Simulation summary

| Compound | Space group | Case | Theory | Remark | Result |
|---|---|---|---|---|---|
| YPtSi | Pnma | (100) surface, ending in half a plane of Y over Si, Pt, Pt, Si and 2 Y | r²SCAN | - | outer atoms move out from slab middle (Y) -0.27 Å |
| orthorhombic MgCdTe2 | Pmn21, no. 31 | Mg vacancy defect (Vac(Mg)), in the growth limit that most favours this defect | r2SCAN+rVV10 with HSE06 band edges | further charges may be stable | formation energy with Fermi level at valence band top (charge +3) 1.82 eV; formation energy with Fermi level at valence band top (charge +2) 1.51 eV; formation energy with Fermi level at valence band top (charge 0) 2.17 eV; formation energy with Fermi level at valence band top (charge -1) 2.56 eV; formation energy with Fermi level at valence band top (charge -2) 3.60 eV |
| monoclinic Ge(SeO3)2 | P21/c, no. 14 | Ge vacancy defect (Vac(Ge)) | r2SCAN with HSE06 band edges | - | transition level above valence band (+1/0) 1.39 eV; transition level below conduction band (+1/0) 4.44 eV; transition level above valence band (0/-2) 2.47 eV; transition level below conduction band (0/-2) 3.36 eV; transition level above valence band (-3/-4) 3.81 eV; transition level below conduction band (-3/-4) 2.02 eV |
| scheelite-type CaMoO4 | I41/a | F on O's site | r2SCAN with HSE06 band edges | further charges may be stable | transition level above valence band (+1/0) 3.56 eV; transition level below conduction band (+1/0) 1.32 eV |
| monoclinic ZrO2 | P21/c, no. 14 | F-Y pair (F(O)–Y(Zr)) | PBE0 | - | binding energy (positive if they attract) (F_O(+1) + Y_Zr(0) → F_O–Y_Zr(+1)) 0.23 eV; binding energy (positive if they attract) (F_O(+1) + Y_Zr(-1) → F_O–Y_Zr(0)) 0.44 eV; binding energy (positive if they attract) (F_O(0) + Y_Zr(-1) → F_O–Y_Zr(-1)) 0.34 eV |
| monoclinic HgCdO2 | C2/m, no. 12 | substitutional In impurity at the Cd site (In(Cd)), chemical potentials set by the host's decomposition products | r2SCAN with HSE06 band edges | The perfect crystal gains by a distortion that a defect or a carrier set off in another calculation, so it is probably unstable at 0 K, and these numbers are for the undistorted form | formation energy with Fermi level at valence band top (charge +1) -1.46 eV; formation energy with Fermi level at valence band top (charge 0) 0.41 eV |
| BaWO4-II | - | (001) face, outermost layer O, subsurface 2 O | r²SCAN | - | surface energy 0.47 J/m2 |
| orthorhombic BiO(IO3) | Pca21, no. 29 | substitutional C impurity at the O site (C(O)), Wyckoff position 4a at (0.15, 0.7, 0.23), chemical potentials set by the host's decomposition phases | r2SCAN+rVV10 with HSE06 band edges | further charges may be stable | formation energy with Fermi level in mid gap 8.23 eV |
| baddeleyite-type TaON | - | substitutional F impurity at the O site (F(O)), in the growth limit that most favours this defect | r2SCAN with HSE06 band edges | - | formation energy with Fermi level in mid gap -0.85 eV |
| rhombohedral Sc8C4N | R-3m, no. 166 | Ge at infinite dilution | r²SCAN | it replaces N | heat of solution at saturation 1.56 eV; change of volume 24.1 Å³ per solute atom |
| monoclinic Nb2PdSe2S4 | C2/m, no. 12 | - | r2SCAN+rVV10 | - | nearest neighbours (Pd–S) 2.33 Å; nearest neighbours (Pd–Se) 2.46 Å; nearest neighbours (Nb–S) 2.48 Å |
| defect chalcopyrite CdAl2Te4 | I-4, no. 82 | Te-on-Cd antisite (Te(Cd)) | DD-RSH-CAM | further charges may be stable | transition level above valence band (+2/+1) 0.30 eV; transition level below conduction band (+2/+1) 2.59 eV; transition level above valence band (+1/0) 0.75 eV; transition level below conduction band (+1/0) 2.15 eV; transition level above valence band (0/-2) 1.77 eV; transition level below conduction band (0/-2) 1.12 eV |